tetragonal FeNi$_6$ (100) surface [I4/mmm], film thickness 3.7 Å by DFT (PBEsol) (remark: doubtful) → net magnetic moment μ 1.02 μB/atom
orthorhombic FeB (001) surface [Pnma], film thickness 7.9 Å by DFT (r2SCAN) → net magnetic moment μ 1.03 μB/atom
orthorhombic CoCu$_7$Pd [Imm2] by DFT (PBEsol) → net magnetic moment μ 0.15 μB/atom
tetragonal Np$_2$Ni$_2$In (100) surface [P4/mbm], film thickness 10.5 Å by LDA+SOC (remark: not the ground state) → net magnetic moment μ 0.83 μB/atom